First-principles data

[HSE06] GaSc2Y3N6 [Cm, #8], neutral Sc-on-Y antisite (Sc_Y) (site 2 of 3), 36-site supercell, all Δμ = 0 relative to the elemental phases (remark: doubtful: it includes the strain energy of another functional's geometry): formation energy = -0.23 eV
[PET-OMat-S (machine-learned potential)] FeCa3N3 [P63/m, #176], neutral Ca self-interstitial (Ca_i), 28-site supercell, all Δμ = 0 relative to the elemental phases: formation energy = 1.56 eV
[PBEsol] Ag6Pt7 [R-3m, #166], neutral Ag-on-Pt antisite (Ag_Pt) (6-fold site), 52-atom supercell, Ag-rich conditions (remark: doubtful): formation energy = 0.57 eV
[PBEsol] Zn3Cd2S2Se3 [Cm, #8], neutral S-on-Se antisite (S_Se) (next to 4 Zn), 30-site supercell, all Δμ = 0 relative to the elemental phases: formation energy = -0.22 eV
[r2SCAN+rVV10] SrClBr [P4/nmm], neutral Br interstitial, 24-atom cell, from the pure elements (remark: doubtful: it includes the strain energy of another functional's geometry): formation energy = 1.25 eV
[PET-OMat-S (machine-learned potential)] MnRbSe2 [I-4m2, #119], neutral Se vacancy (V_Se), 36-site supercell, all Δμ = 0 relative to the elemental phases: formation energy = 1.15 eV
[r2SCAN+rVV10] W2FeLiO8 [C2/c, #15], neutral O vacancy (V_O) (site 3 of 4), 48-site supercell, all Δμ = 0 relative to the elemental phases (remark: not the ground state; doubtful: it includes the strain energy of another functional's geometry): formation energy = 4.15 eV
[PBEsol] CsHSe [P-1, #2], neutral Se vacancy (V_Se), 36-site supercell, all Δμ = 0 relative to the elemental phases: formation energy = 2.05 eV
[PBEsol] Pb2SeTe [P4/nmm], neutral Te-on-Se antisite, 32-atom cell, from the pure elements: formation energy = 0.29 eV
[MACE-MPA-0 (machine-learned potential)] Sr3BaS4 [Cmmm, #65], neutral S vacancy (V_S) (next to 2 Ba and 4 Sr), 48-site supercell, all Δμ = 0 relative to the elemental phases: formation energy = 4.39 eV
[PBEsol] Al2CuLiSe4 [I-4, #82], neutral Li vacancy (V_Li), 64-site supercell, all Δμ = 0 relative to the elemental phases: formation energy = 2.61 eV
[r2SCAN] InY6Te5 [C2/m, #12], neutral Te vacancy (V_Te) (site 1 of 3), 36-site supercell, all Δμ = 0 relative to the elemental phases: formation energy = 4.07 eV
[r2SCAN] NbZrHf2S8 [Pm, #6], neutral S vacancy (V_S) (site 5 of 8), 24-site supercell, all Δμ = 0 relative to the elemental phases (remark: doubtful: it includes the strain energy of another functional's geometry): formation energy = 3.69 eV
[r2SCAN+SOC] Sr5Al6 [P-6m2], neutral Sr vacancy (16-fold site), 33-atom cell, Al-rich (remark: doubtful: it includes the strain energy of another functional's geometry): formation energy = 0.91 eV
[rVV10] Zr2Br5Cl [Amm2, #38], neutral Zr vacancy (V_Zr), 32-site supercell, all Δμ = 0 relative to the elemental phases: formation energy = 1.22 eV
[PBEsol] Ga5Al2P7 [Cm], neutral Ga-on-P antisite (site 4 of 7), 42-atom cell, from the pure elements: formation energy = 2.94 eV
[PET-OMat-S (machine-learned potential)] cubic Laves phase Ni2Yb, neutral Yb-on-Ni antisite (Yb_Ni), 24-atom supercell, Yb-rich conditions: formation energy = 1.26 eV
[OFR2] Ga8P3As2Sb3 [P3m1, #156], neutral Ga-on-Sb antisite (Ga_Sb) (site 3 of 3), 48-site supercell, all Δμ = 0 relative to the elemental phases (remark: doubtful: it includes the strain energy of another functional's geometry): formation energy = 0.68 eV
[PBEsol] Au2CaBaSb2 [P-3m1, #164], neutral Ba vacancy (V_Ba), 24-site supercell, all Δμ = 0 relative to the elemental phases: formation energy = 3.70 eV
[r2SCAN+rVV10] Al3NiRh2 [P4/mmm, #123], neutral Al vacancy (V_Al) (8-fold site), 24-site supercell, all Δμ = 0 relative to the elemental phases: formation energy = 2.78 eV
[r2SCAN+SOC] Ga8P3As4Sb [Pm, #6], neutral Ga vacancy (V_Ga) (site 3 of 8), 32-site supercell, all Δμ = 0 relative to the elemental phases (remark: doubtful): formation energy = 3.05 eV
[HSE06] Y8Ge3PS4 [R-3m, #166], neutral Ge self-interstitial (Ge_i), 32-site supercell, all Δμ = 0 relative to the elemental phases (remark: doubtful: it includes the strain energy of another functional's geometry): formation energy = 2.35 eV
[PBEsol] Ni3Pd2CoMn2 [Pmm2, #25], neutral Ni vacancy (V_Ni) (next to 4 Mn, 2 Ni and 6 Pd), 32-site supercell, all Δμ = 0 relative to the elemental phases: formation energy = 1.68 eV
[HSE06] AlGaNAs [P2221, #17], neutral As vacancy (V_As), 32-site supercell, all Δμ = 0 relative to the elemental phases (remark: doubtful: it includes the strain energy of another functional's geometry): formation energy = 0.18 eV